Computed values

ordered CoGe$_{0.25}$Si$_{0.75}$ (R3), +0.75% shear strain between [0001] and [11-20]
functional: PET-OMat-S (machine-learned potential)
E(ε) − E(0): 0.217 meV/atom
shear stress τ: 0.793 GPa

SbAgSn$_{2}$Al$_{2}$ (P-6m2), at 3 GPa
functional: GGA-PBE
theoretical band gap: 0.00 eV